formula & space group & case & method & remark & result \\
\hline
Si4TaW & #12 & - & r²SCAN+SOC & - & electronic density of states near the Fermi level (within about 0.4 eV) 0.231 states/eV per atom \\
L12 AuCu3 & - & - & DFT (PBEsol) & - & electronic density of states near the Fermi level (within about 0.4 eV) 0.292 states/eV per atom \\
AlC2Nb3 & #194 & neutral Al vacancy (V_Al), 48-atom simulation cell & DFT (PBEsol) & - & electronic density of states near the Fermi level (within about 0.4 eV) 0.353 states/eV per atom \\
CN2NbW2 & #5 & - & optB88-vdW & - & electronic density of states near the Fermi level (within about 0.4 eV) 0.276 states/eV per atom \\
pyrite PdSe2 & - & Pt atom occupying a Pd lattice site (Pt_Pd), 1 in every 8 substituted & DFT (PBEsol) & - & electronic density of states near the Fermi level (within about 0.4 eV) 0.571 states/eV per atom \\
NbS4W & #160 & Fe atom occupying a Nb lattice site (Fe_Nb), 1 in every 4 substituted & PBE+D3(BJ) & doubtful & electronic density of states near the Fermi level (within about 0.4 eV) 0.146 states/eV per atom \\
Ge2O8SnW & #35 & B atom occupying a Ge lattice site (B_Ge) (site 2 of 2), 1 in every 4 substituted & DFT (PBEsol) & - & electronic density of states near the Fermi level (within about 0.4 eV) 0.222 states/eV per atom \\
AlILiP & #160 & Hg atom occupying a Li lattice site (Hg_Li), 1 in every 7 substituted & PBE+D3 & - & electronic density of states near the Fermi level (within about 0.4 eV) 0.198 states/eV per atom \\
AlBiO6Ti2 & #146 & - & DFT (PBE) & - & electronic density of states near the Fermi level (within about 0.4 eV) 0.440 states/eV per atom; spin polarisation near the Fermi level 45.62 %; maximum spin magnetic moment on a single atom 0.688 μB \\
Al2NiRu & #225 & Pt atom occupying a Ni lattice site (Pt_Ni), 1 in every 8 substituted & rev-vdW-DF2 & - & electronic density of states near the Fermi level (within about 0.4 eV) 0.370 states/eV per atom \\
MgGePb2N4 & I-4 & - & PBE+D3 & - & electronic density of states near the Fermi level (within about 0.4 eV) 0.211 states/eV per atom \\
CNTi3W & #44 & neutral C self-interstitial (C_i), 30-atom simulation cell & DFT (PBE) & - & electronic density of states near the Fermi level (within about 0.4 eV) 0.509 states/eV per atom \\